Within r2SCAN+rVV10//rev-vdW-DF2, the reaction SiCl* → Cl* + Si* on Si/Ti-terminated C54-TiSi2(131) (axes a < b < c) (remark: the same calculation in rev-vdW-DF2 missed its lab check; the saddle is mainly another motion than the bond's breaking) is found to have a forward activation barrier from the adsorbed reactant of 0.02 eV.
Within HSE06, a H–C defect pair (H_i–C_O) in β-gallium oxide (space group C2/m, #12) (most stable geometry for each charge state) (remark: its two charges lie on unlike sites or axes; a charge isn't stable at this strain; not checked against measurements) is found to have a thermodynamic transition level ε(+1/-1) relative to the valence band maximum under -2% biaxial strain in the (001) plane of 2.464 eV.
Within RPBE//rev-vdW-DF2, the surface reaction Nb(CH3)Cl2_ads → NbCl2_ads + CH3_ads on NbSi2(10-12), Si termination (remark: the surface itself rearranges) is found to have a forward activation barrier from the adsorbed reactant of 0.56 eV.
the gas-phase dissociation TiCl3(OMe) → TiCl3 + OCH3 was studied in CCSD(T)//ωB97X-D3(BJ) (remark: not checked against measurements; some of this molecule's thresholds have a large triples correction), where its bond dissociation energy at 0 K equals 4.31 eV.
H⁺ fragment ion production via e⁻ + GeH(CF3) → Ge(CF3) + H⁺ + 2e⁻ in the gas phase was studied in B2GP-PLYP-D3(BJ)//ωB97X-D3(BJ) (remark: not checked against measurements), where its minimum energy thermochemically required for the reaction at 0 K equals 16.43 eV.
Diffusion of the Pd_Mo-v_Mo complex in molybdenum (Mo) (path: the lowest for long-range travel) was studied in r2SCAN (remark: the same calculation in PBEsol missed its lab check), where its lowest principal value of the migration dipole tensor, P_saddle − ⟨P_ground⟩ with the ground state averaged over its orientations (positive when it dilates the lattice) equals -4.0 eV, its middle principal value of the elastic dipole difference between the transition state and the orientational average of the ground state, positive for expansion equals 1.8 eV and its largest eigenvalue of ΔP_ij = P_ij(saddle) − ⟨P_ij(ground state)⟩ averaged over orientations (positive for lattice expansion) equals 4.1 eV.
the gas-phase reaction Cd(NEt2)2 → CdH(NEt2) + EtN=CHMe was studied in PBE0-D3(BJ), where its magnitude of the imaginary frequency at the transition state equals 842 cm-1, its breaking C-H bond length in the transition state equals 1.530 Å, its breaking Cd-N bond length in the transition state equals 2.292 Å and its d(Cd-H) of the forming bond in the transition state equals 1.875 Å.
Within CCSD(T)//ωB97X-D3(BJ), the gas-phase oxidative addition of SiH2Cl2 to RhH(CO)3 to form RhH(SiH2Cl)Cl(CO)3 (remark: the same calculation in ωB97M-V missed its lab check on transition metals' reaction enthalpies) is found to have a Δ_rH(298 K) of -0.8 kJ/mol.
A surface O atom (bonded to 2 Ru, and to Mo of the adsorbate; 0.4 Å above the adsorbate-free surface's top heavy atom) beside reacted MoO2Cl2 (split into ClMoO2 (on O and Ru) and Cl (on Ru)) on Ru(0001) surface with a 1/4 ML p(2×2) oxygen adlayer in hcp hollow sites (θ = 0.99 nm⁻²) was studied in r2SCAN+rVV10 (remark: other products may be lower), where its shortest O-Ru bond distance equals 2.05 Å, its maximum bond distance r_max(O–Ru) equals 2.20 Å and its r(O_surf–Mo_ads) equals 1.94 Å.
Tetrakis(dimethylamido)hafnium adsorbed on a full inhibitor layer of methanesulfonic acid (bound by MeSO3H + OH* → CH3SO3* + H2O; 3.4 per nm²) on OH-terminated amorphous SiO2 (4.1 OH nm⁻²) (lateral cell area: 1.45 nm²) was studied in optB88-vdW//r2SCAN+rVV10 (remark: not checked against measurements; one patch of a glass that a learned potential made; the adsorbed precursor has a lower state, perhaps behind a barrier; the slab has a lower form), where its energy change on adsorption of the intact molecule (negative if bound) equals -1.09 eV.
The reaction SiMe3(NHSiMe3) → hmds* + H* (by N-H scission; SiMe3(NHSiMe3) = hexamethyldisilazane) on clean W(110) surface (lateral cell area: 1.13 nm²) was studied in r2SCAN+rVV10, where its Bader net atomic charge of the reacting N at the saddle point equals -2.00 e and its Bader net atomic charge of the reacting H at the saddle point equals -0.01 e.
An In atom (bonded to 5 O; to 6 O without the defect; 2.55 Å from the defect) at an O vacancy (charge +2; the missing O was bonded to 1 In and 3 Zn; nearest metals Zn at 2.4 Å, Zn at 2.4 Å, Zn at 2.4 Å, In at 2.6 Å and Zn at 3.1 Å) in amorphous multicomponent oxide with In, Ga and Zn cations in a mole ratio of 1:1:4 was studied in LAK on r2SCAN geometries (remark: such values missed their lab check, which had only other elements; a learned potential made the glass; includes a lasting rearrangement of the glass; the sign means little, as η is near 1), where its C_Q (e²qQ/h) of ¹¹⁵In equals 148 MHz.
Within r2SCAN+rVV10, wurtzite GaN co-doped with Mg (8.33% of cation sites) and Si (8.33% of cation sites) (film orientation (0001), 0% biaxial strain, Ga40Mg4Si4N48 simulation cell, one quasi-random structure) is found to have an average effective coordination number of Ga of 3.9, a mean bond distance of Ga to its bonded neighbours of 1.940 Å, an average effective coordination number of Mg of 4.0, a mean bond distance of Mg to its bonded neighbours of 2.028 Å, an average effective coordination number of Si of 3.9 and a mean bond distance of Si to its bonded neighbours of 1.784 Å.
Within LDA, scandium-doped TiO2 anatase (2 Sc in place of titanium and 1 vacant oxygen site in 8 formula units) (lowest-energy config. found, stress = 0, SG P1, ideal anatase axes, a ≤ b, single domain, const. strain, T = 0 K) (remark: the same calculation in r2SCAN+rVV10 missed its lab check; the anatase cell is probably only metastable; the anatase cell is partly reconstructed) is found to have a dielectric constant along b between fields of ±1 MV/cm of 20.8, an induced polarization ΔP_b at 1 MV/cm (E ∥ b, polarity with the weaker response) of 1.74 μC/cm2, a stored energy density at 1 MV/cm along the b axis for the stiffer field polarity of 0.87 J/cm³, an induced dipole moment per unit volume at 1 MV/cm along the dielectrically softer sense of b of 1.76 μC/cm2 and an energy stored per unit volume in a 1 MV/cm field along the softer of the ±b directions of 0.88 J/cm³.
Within HSE06 (partly with r2SCAN force constants) + T-matrix and Boltzmann transport, B substituting for Sn (B_Sn) in tetragonal rutile tin dioxide (q = -1, B relaxed off-site to a vacancy–interstitial-like geometry, no electron–phonon scattering, defect density 1e20 cm⁻³, isotropic average) (remark: the same calculation in r2SCAN missed its lab check on dopants that give free carriers) is found to have a lattice thermal conductivity at 300 K with defect scattering from the mass difference only of 40.6 W/m·K.
Be-doped monoclinic Hf0.5Zr0.5O2 (P21/c) with Be on 6.25% of cation sites and charge-compensating vacancies on 3.12% of O sites (zero stress, one Hf15Zr15Be2O62 special quasirandom structure (SQS)) was studied in r2SCAN+rVV10 (remark: not checked against measurements), where its Hill bulk modulus, B_H equals 193 GPa and its isotropic aggregate shear modulus, (G_V + G_R)/2 equals 88 GPa.
NH3/Si(111):H, with each top-layer Si bonded to a single H (molecularly adsorbed at 0.87 per nm²) was studied in RPA+rSE@PBEsol//r2SCAN+rVV10 (remark: not checked against measurements), where its adsorbate binding energy E_b (more negative = stronger binding) equals -0.14 eV.
Na substituting for C (Na_C) in 3C-silicon carbide (defect charge +3, Na in a relaxed off-site position, scattering by free carriers excluded, 1e20 defects per cm³, at 300 K within the RTA) was studied in PBEsol (partly with r2SCAN force constants) + T-matrix and Boltzmann transport (remark: the same calculation in r2SCAN missed its lab check on dopants that give free carriers; the defect's scattering is probably a little low; from a small supercell, whose images affect the defect strongly; rough, as a distortion around the defect is nearly unstable), where its frequency up to which the spectral thermal conductivity integrates to 50% of κ_lat equals 5.0 THz and its phonon mean free path ℓ at which the normalised accumulated κ is 50% equals 190 nm.
Within ωB97X-D3(BJ), the protonolysis reaction SiH2Cl2(g) + N2H4(g) → SiHCl2NHNH2(g) + H2(g) is found to have an entropy of activation at 298 K and 1 bar (singlet pathway, from separated reactants) of -161.0 J/(mol K) and a vibrational zero-point component of Δ‡H on the singlet PES referenced to the separated reactants of -7.2 kJ/mol.
Within HSE06 on r2SCAN geometries, a Zn atom (bonded to 4 O; 3.90 Å from the defect) at interstitial H (charge +1; as a hydroxyl; nearest metals In at 2.6 Å, In at 2.6 Å, Zn at 2.7 Å, Zn at 2.8 Å and Zn at 3.0 Å) in amorphous In-Zn mixed oxide with a molar In-to-Zn ratio of 2:1 (remark: such values missed their lab check; a learned potential made the glass; includes a lasting rearrangement of the glass) is found to have a ⁶⁷Zn quadrupole coupling constant (C_Q) of -22.4 MHz.
The reaction HF(g) → HF(surface, split or whole) on reconstructed hydroxylated (0001) surface of hexagonal La2O3, carrying OH groups, following adsorption of 6.7 HF per nm² (lateral cell area of 1.20 nm²) was studied in RPBE//r2SCAN+rVV10 (remark: not checked against measurements; a rebuilt layer, which a real surface needn't reach), where its average reaction energy from zero to this coverage equals -1.44 eV and its ΔE_r averaged over the coverage interval starting at 5.0 nm⁻² and ending at this coverage equals -1.32 eV.
the gas-phase reaction Y(EtCp)3 + HF → Y(EtCp)2F + EtCpH was studied in PBE0-D3(BJ) (remark: not checked against measurements), where its ΔH_rxn at 298 K equals -47.5 kJ/mol and its reaction entropy at a temperature of 298 K and a pressure of 1 bar equals 55 J/(mol K).
An O atom (bonded to 1 In and 2 Ga; 2.64 Å from the defect) at an O vacancy holding two H (charge 0; as two H on metals; the missing O was bonded to 3 In and 1 Ga; nearest metals Ga at 1.9 Å, In at 2.2 Å, In at 2.3 Å, In at 2.5 Å and In at 3.4 Å) in amorphous In-Ga mixed oxide with a molar In-to-Ga ratio of 2:1 was studied in r2SCAN (remark: such values missed their lab check; a learned potential made the glass), where its nuclear quadrupole coupling constant C_Q of ¹⁷O equals 6.39 MHz and its quadrupole asymmetry parameter η equals 0.46.
Within r2SCAN+rVV10, the reaction H2S(g) → S(surface) + H2(g) on S-adsorbed Ni(111) (θ = 1.6 S/nm², initially adsorbate-free surface) (lateral cell area of 0.62 nm²) (remark: this method missed its lab check; its electronic state is in doubt) is found to have an average reaction energy from zero to this coverage of -2.03 eV.